Calculated properties

formula  space group  functional  result
tetragonal PtRuO4 (platinum ruthenium oxide)  I4_1md  LAK  max. atomic moment 1.00 μB; saturation magnetisation μ_0M_s 0.00 T; energy by which FM order is favored over the best competing order -132 meV per magnetic atom
monoclinic MgTa2N4 (magnesium tantalum nitride)  Cc  DFT (r2SCAN)  ΔE_f -1.27 eV atom⁻¹
orthorhombic Ra2MoO4 (radium molybdenum oxide)  Pnma  DFT (r2SCAN)  ΔE_f -2.45 eV atom⁻¹
VMo2MnB8  R3m  DFT-PBEsol  D_calc 6.44 g/cc; energy above the lowest-energy combination of other phases 27 meV atom⁻¹; Fermi-level density of states 0.29 per eV per atom